{"formula": "Zr(MeCp)2Me(OMe) adsorbed on α-cristobalite SiO2(101) with 4.9 single silanols per nm²", "case": "not dissociated, surface concentration 0.61E14 cm-2", "xc": "r2SCAN+rVV10", "deformation energy of the surface [eV]": 0.22, "deformation energy of the adsorbate [eV]": 0.12, "interaction energy of the deformed adsorbate and surface [eV]": -1.47, "nonlocal dispersion term of the adsorption energy [eV]": -0.56}